With HSE06, we obtain for indium aluminum phosphide (InAlP₂) (P3m1) (with the lattice vectors of InAlAs₂) a calculated Eg of 1.76 eV. In the lab, Al0.5In0.5P (alloy, F-43m) shows a smallest direct gap of 2.61 eV (film, 6e+17 carriers per cm³, p-type cladding layer in laser structure, photoreflectance).
Calculations on indium tin iodide (In₂SnI₄) (C2/m) with PET-OMat-S (machine-learned potential) yield a VRH shear modulus G of 2.57 GPa, a Young's modulus E in the Hill approximation of 7.03 GPa, a Hill-averaged Poisson ratio of 0.369, a longitudinal acoustic velocity (polycrystalline average) of 1.689 km s⁻¹, a polycrystalline transverse sound velocity of 0.770 km s⁻¹ and a Debye characteristic temperature from elastic data of 71.67 K.
Calculations on ErZrCo₂ intermetallic (Fm3̄m) (+1.5% biaxial strain parallel to (110)) with MACE-MPA-0 (machine-learned potential) yield an elastic strain energy of 3.610 meV atom⁻¹ and an average in-plane stress (tensile positive) of 2.185 GPa.
Calculations on Gd₄BiSbO₄ (P4/mmm) with PBEsol yield a length of lattice vector a of 3.855 angstrom, a c of 13.40 angstrom, a density of 8.537 g/cm^3 and an average distance from each atom to its closest neighbor of 2.490 angstrom.
Calculations on thallium silver rhodium chloride (Tl₂AgRhCl₆) (Fm3̄m) with PBEsol yield a volume per atom of 23.7 Å³ per atom.
Calculations on CaAgTeI (R3̄m) with HSE06+D3 yield a calculated Eg of 2.77 eV.
With PBEsol, we obtain for CdSn4Se5 (I4/m) a volume per atom of 25.5 Å³ per atom.
With r2SCAN, we obtain for In₃Al₃PSb₅ (Pmm2) (with the lattice vectors of In₃Ga₃PSb₅) a D(E) averaged from about 0.4 eV below to about 0.4 eV above EF of 0.382 states/eV per atom.
Calculations on Ta3Pd2 (I4/mmm) (+3% biaxial strain in the (100) plane, other dimensions held) with r2SCAN yield an average distance from each atom to its closest neighbor of 2.788 angstrom, a minimum first-shell distance around Pd of 2.755 angstrom and a d_max from Pd to its first coordination shell of 3.387 angstrom.
Calculations on Au2AlBSe4 (I-4) with HSE06 (remark: doubtful) yield a mh* (harmonic average over directions) of 0.684 m_e.
Calculations on TiRu₇ intermetallic (Fm3̄m) with r2SCAN yield a length of lattice vector a of 7.615 angstrom, a density of 11.36 g/cm^3 and an average distance from each atom to its closest neighbor of 2.692 angstrom.
Calculations on C₁₁H₁₂FIN₄O₃ (P1) (under 2 GPa pressure) with vdW-DF3-opt1 yield a calculated Eg of 2.69 eV.